First-principles data

## TiMoNi4 in F-43m
GGA-PBEsol results
formation energy: -0.16 eV/atom

## PbMgSeTe in R3m, No. 160
AM05 results
volume: 27.7 Å³/atom

## ordered TiSSe$_{0.5}$Te$_{0.5}$, freestanding sheet, lattice fixed to that of Zr$_{2}$S$_{2}$SeTe
HSE results
calculated band gap: 0.40 eV

## SrMnCO$_{2}$ in Pmmm, No. 47
GGA-PBE results
density of states within about 0.4 eV of the Fermi level: 0.328 states/eV per atom
largest spin moment on one atom: 1.758 μB

## ordered SrHf$_{0.5}$Ti$_{0.5}$O$_{3}$ in I4/m, No. 87, -0.5% (001) biaxial strain
vdW-DF2 results
energy relative to the unstrained cell: 0.623 meV/atom
mean in-plane stress, positive in tension: -1.424 GPa

## NaH$_{2}$OCl in Cmcm, No. 63
MACE-MPA-0+D3(BJ) (machine-learned potential) results
volume: 14.1 Å³/atom

## SiGa in P6$_{3}$mc, No. 186
GGA-PBE results
formation energy: 0.33 eV/atom

## ordered Sc$_{0.5}$In$_{0.25}$Ga$_{0.25}$N in Pmm2, No. 25
GGA-PBE results
volume: 11.5 Å³/atom

## ordered PdRuGe$_{0.5}$Si$_{0.5}$ in P$\bar{6}$m2, No. 187
MACE-MPA-0 (machine-learned potential) results
volume: 13.9 Å³/atom

## W$_{2}$MoSi$_{6}$ in C222, No. 21, -0.75% [100] uniaxial strain
GGA-PBEsol results
energy relative to the unstrained cell: 0.976 meV/atom
uniaxial stress, positive in tension: -3.090 GPa

## NaLi$_{2}$Mn$_{6}$O$_{12}$ in P$\bar{3}$, No. 147
PBE+U results
formation energy: -2.00 eV/atom

## Ge$_{3}$C in P3m1, No. 156, -1.6% (0001) biaxial strain
DFT-LDA results
remark: doubtful
mean Fermi velocity: 4.891 10⁵ m/s

## Pb$_{3}$SiO$_{8}$ in C2/m, No. 12
optB88-vdW results
calculated band gap: 0.00 eV

## PtCu$_{5}$ in C2/m, No. 12, -0.5% [001] uniaxial strain
PET-OMAD-S (machine-learned potential) results
energy relative to the unstrained cell: 0.100 meV/atom
uniaxial stress, positive in tension: -0.534 GPa

## PbSi$_{2}$C$_{3}$ in P3m1, No. 156
r²SCAN results
volume: 12.8 Å³/atom

## ordered Mg$_{0.5}$Zn$_{0.5}$O in P3m1, No. 156, P3m1 ordered phase, 33% dissimilar pairs
GGA-PBE results
formation energy: -2.05 eV/atom

## indium monoselenide (InSe), freestanding sheet, uniaxial Δa/a$_{0}$ = +1%, with a the shortest lattice vector
HSE results
ionization potential: 5.82 eV

## Au$_{2}$Ge$_{2}$Se$_{5}$ in P$\bar{3}$m1, No. 164
PET-OMat-S (machine-learned potential) results
lowest optical phonon at the zone centre (negative if imaginary): -70.57 cm⁻¹

## ordered BaZr$_{0.5}$Ti$_{0.5}$O$_{3}$ in Amm2, No. 38, +1% (100) biaxial strain
PET-MAD-S 1.6+D3(BJ) (machine-learned potential) results
lowest optical phonon at the zone centre (negative if imaginary): 89.88 cm⁻¹

## Co$_{2}$GeWO$_{7}$ in Cm, No. 8
GGA-PBEsol results
mean distance from the Ge site to its 5 nearest neighbours: 1.883 Å

## tin monoxide (SnO) in R$\bar{3}$m, No. 166, lattice fixed to that of NiO
SevenNet-0 (machine-learned potential) results
highest zone-centre vibration of the computed cell: 1156 cm⁻¹

## AuBe in R$\bar{3}$m, No. 166
GGA-PBEsol results
density: 12.79 g/cm³
lattice constant a: 2.864 Å
lattice constant c: 11.29 Å
shortest distance from Au to another atom: 2.505 Å

## Ta$_{2}$WMo$_{2}$ in Fmmm, No. 69, +1.6% [001] uniaxial strain
GGA-PBEsol results
density of states within about 0.2 eV of the Fermi level: 0.552 states/eV per atom
energy relative to the unstrained cell: 3.218 meV/atom
uniaxial stress, positive in tension: 3.965 GPa

## Ba$_{2}$SnTiO$_{6}$ in Fm$\bar{3}$m, No. 225, -2% (001) biaxial strain
GGA-PBE results
calculated band gap: 2.86 eV

## InBAsBi in R3m, No. 160
r2SCAN+D3(BJ) results
formation energy: 0.24 eV/atom

## ordered Sn$_{0.5}$Ge$_{0.5}$O in P4/nmm, No. 129, +0.8% (001) biaxial strain
HSE06@PBE results
calculated band gap: 1.65 eV

## YSc$_{2}$N$_{3}$ in P$\bar{3}$m1, No. 164
r2SCAN+rVV10 results
electron effective mass: 0.22 m_e

## FeCo6Pt7 in P4/mmm
r²SCAN results
magnetic moment: 1.31 μB/atom

## NbMoS3Se in P3m1
GFN1-xTB (tight binding) results
remark: doubtful: it relaxed to a cell whose proportions differ from the given one's by over 8%
volume: 17.3 Å³/atom

## TiSi3O8 in P2/m
MACE-MPA-0+D3(BJ) (machine-learned potential) results
bulk modulus: 274 GPa

## BaPd3NiC in Pnma
GGA-PBE results
formation energy: -0.07 eV/atom

## SiAl$_{6}$ in C2/m, No. 12
revPBE+D3(BJ) results
remark: doubtful: the k-mesh, or the interpolation on it, may be too coarse
density of states within about 0.2 eV of the Fermi level: 0.386 states/eV per atom